DFT results

Q: What does r²SCAN give for Cs2S(110) (Fm-3m)?
A: The surface energy is 0.2 J/m2.

Task: estimate the r²SCAN result for HfScY2La3BaO12(001) (P1) (remark: may be polar).
Answer: surface energy 1.2 J/m2

Q: What does r²SCAN+rVV10 give for V2AlLiS6(100) (C2)?
A: The surface energy is 0.2 J/m2.

Task: estimate the r²SCAN+rVV10 result for SnCdSb2(010) (P21/c).
Answer: surface energy 0.3 J/m2

Task: estimate the r²SCAN result for Nb2AlScN4(10-11) (P-3m1).
Answer: surface energy 2.4 J/m2

Q: What does r²SCAN give for Ga4RhCo2(101) (I4/mmm)?
A: The surface energy is 1.3 J/m2.

Task: estimate the r²SCAN result for tetragonal W5Si3(100).
Answer: surface energy 2.5 J/m2

Task: estimate the r²SCAN+rVV10 result for Fe3Ge(100) (I4/mmm).
Answer: surface energy 2.2 J/m2